Simulation summary

La4Ga6O15 in No. 46; r2SCAN with the gap of HSE06, with independent particles; largest principal static electronic refractive index n(0): 1.92; single-oscillator energy E_0: 10.3 eV
SrAlTaO5 in No. 15; r2SCAN with the gap of HSE06, with independent particles; largest principal static electronic refractive index n(0): 1.88; single-oscillator energy E_0: 9.6 eV
CuGa3As2Te2 in No. 115; r2SCAN with the gap of HSE06, with independent particles; largest principal static electronic refractive index n(0): 3.35; single-oscillator energy E_0: 3.2 eV
NaNbO2 in No. 194; r2SCAN with the gap of HSE06, with independent particles; largest principal static electronic refractive index n(0): 2.98; single-oscillator energy E_0: 4.4 eV
La5AlSi2O13 in No. 6; r2SCAN with the gap of HSE06, with independent particles; largest principal static electronic refractive index n(0): 1.86; single-oscillator energy E_0: 11.2 eV
MgTeO4 in No. 13; r2SCAN with the gap of HSE06, with independent particles; largest principal static electronic refractive index n(0): 1.89; single-oscillator energy E_0: 10.0 eV
Ba3SrNb2O9 in No. 176; r2SCAN with the gap of HSE06, with independent particles; largest principal static electronic refractive index n(0): 1.99; single-oscillator energy E_0: 9.3 eV
epsilon-InSe in No. 187; r2SCAN+rVV10 with the gap of HSE06, with independent particles; largest principal static electronic refractive index n(0): 2.87; single-oscillator energy E_0: 3.4 eV
KCa2Nb3O10 in No. 11; r2SCAN with the gap of HSE06, with independent particles; largest principal static electronic refractive index n(0): 2.05; single-oscillator energy E_0: 8.7 eV
PbSi3O8 in No. 154; r2SCAN with the gap of HSE06, with independent particles; largest principal static electronic refractive index n(0): 1.66; single-oscillator energy E_0: 9.1 eV
wurtz-stannite Ag2CdGeS4; r2SCAN+rVV10 with the gap of HSE06, with independent particles; largest principal static electronic refractive index n(0): 2.49; single-oscillator energy E_0: 5.4 eV
Cs2CdGeTe4 in I-42m; r2SCAN+rVV10 with the gap of HSE06, with independent particles; largest principal static electronic refractive index n(0): 2.67; single-oscillator energy E_0: 4.4 eV
wurtzite-stannite Cu2ZnSiSe4; r2SCAN+rVV10 with the gap of HSE06, with independent particles; largest principal static electronic refractive index n(0): 2.74; single-oscillator energy E_0: 5.1 eV
double perovskite Sr2ScTaO6 in No. 14; r2SCAN with the gap of HSE06, with independent particles; largest principal static electronic refractive index n(0): 2.01; single-oscillator energy E_0: 9.5 eV
defect chalcopyrite HgIn2Te4 in No. 82, gap: G0W0; r2SCAN+rVV10 with the gap of G₀W₀@r2SCAN, with independent particles; largest principal static electronic refractive index n(0): 3.04; single-oscillator energy E_0: 3.7 eV
Ba3Y4O9 in R32, gap: G0W0; r2SCAN with the gap of G₀W₀@r2SCAN, with independent particles; largest principal static electronic refractive index n(0): 1.91; single-oscillator energy E_0: 9.9 eV
K2Ti(AsO4)2 in P-3, gap: G0W0; r2SCAN with the gap of G₀W₀@r2SCAN, with independent particles; largest principal static electronic refractive index n(0): 1.67; single-oscillator energy E_0: 10.4 eV
argutite (GeO2); r2SCAN with the gap of HSE06, with independent particles; largest principal static electronic refractive index n(0): 1.96; single-oscillator energy E_0: 11.9 eV
LiSrN in P42/mmc; r2SCAN+rVV10 with the gap of HSE06, with independent particles; largest principal static electronic refractive index n(0): 2.45; single-oscillator energy E_0: 4.1 eV
Zn3BeTe4 in No. 215; r2SCAN with the gap of HSE06, with independent particles; largest principal static electronic refractive index n(0): 2.69; single-oscillator energy E_0: 5.3 eV
ordered Ba1.5Sr1.5BiN in No. 194; r2SCAN+rVV10 with the gap of HSE06, with independent particles; largest principal static electronic refractive index n(0): 2.99; single-oscillator energy E_0: 3.3 eV
LaSiTe3 in No. 14; r2SCAN with the gap of HSE06, with independent particles; largest principal static electronic refractive index n(0): 2.99; single-oscillator energy E_0: 4.4 eV
alpha-SrGeO3; r2SCAN with the gap of HSE06, with independent particles; largest principal static electronic refractive index n(0): 1.72; single-oscillator energy E_0: 11.0 eV
TaRuSb in F-43m; r2SCAN with the gap of HSE06, with independent particles; largest principal static electronic refractive index n(0): 4.03; single-oscillator energy E_0: 4.0 eV
NaSi2N3 in Cmc21; r2SCAN+rVV10 with the gap of HSE06, with independent particles; largest principal static electronic refractive index n(0): 1.96; single-oscillator energy E_0: 10.3 eV
Sr5Mo2N7 in No. 2; r2SCAN+rVV10 with the gap of HSE06, with independent particles; largest principal static electronic refractive index n(0): 2.48; single-oscillator energy E_0: 5.6 eV
Ba4ZrTi3O12 in I4mm; r2SCAN with the gap of HSE06, with independent particles; largest principal static electronic refractive index n(0): 2.19; single-oscillator energy E_0: 7.7 eV
K2CdGeTe4 in No. 121; r2SCAN+rVV10 with the gap of HSE06, with independent particles; largest principal static electronic refractive index n(0): 2.88; single-oscillator energy E_0: 4.0 eV
K2AuBi in No. 63, gap: G0W0; r2SCAN+rVV10 with the gap of G₀W₀@r2SCAN, with independent particles; largest principal static electronic refractive index n(0): 3.12; single-oscillator energy E_0: 3.3 eV